Computed values

In2Lu6S11O (space group P1) / r²SCAN / V/N 22.9 Å3/atom